Simulation summary

According to rev-vdW-DF2, CH₃NCH₂ on the γ-TiAl(110) surface terminated by Al has a length of the longest C-N bond within the adsorbed species of 1.47 Å.
At the r2SCAN + T-matrix and Boltzmann transport level, a F-for-O substitution (F_O) in corundum (aluminum(III) oxide) (q = -1, F relaxed into a vacancy–F_i-like complex, phonon–electron scattering omitted, n_def = 1 × 10^20 cm^-3, directional avg.) (remark: this method missed its lab check on dopants that give free carriers; the defect's scattering is probably a little low) shows a κL (300 K, defect IFC perturbation only) of 26.4 W/mK.